a (112̄0)-oriented CuPt-type In₀.₅Ga₀.₅As surface (8.4 Å thick film) was studied in DFT-PBE, where its surface energy equals 0.45 J/m2. Within r2SCAN+D4, a (112̄0)-oriented ordered Mg₀.₅Zn₀.₅Te surface (R3m, No. 160) (8.8 Å thick film) (remark: doubtful: it includes the strain energy of another functional's geometry) is found to have a surface energy of 0.40 J/m2.